ordered W0.25Mo0.75Te2 in Imm2 by rev-vdW-DF2 (remark: doubtful) -> effective mass of electrons 0.48 mₑ